SnO2 (P42/mnm) heavily doped with Ce to 1.7×10²¹ cm⁻³ (6.25% substitution of Sn), periodic array of neutral dopants, at the undoped r2SCAN lattice, no spin-orbit coupling
functional: LAK on r²SCAN geometries
remark: not checked against measurements
theoretical mean energy of the Ce f level in the gap (above the valence band edge): 2.51 eV
theoretical bottom of the Ce f level in the gap (above the valence band edge): 2.51 eV
theoretical top of the Ce f level in the gap (above the valence band edge): 2.51 eV
filling of the Ce f level in the gap: 0.0 %
share on Ce of the Ce f level in the gap: 99 %